DFT results

At the AM05 level, a two-dimensional crystal of InS (+1.2% uniaxial strain along the shortest lattice vector) shows an energy relative to the unstrained cell of 0.195 meV/atom and a uniaxial stress, positive in tension of 0.652 N/m.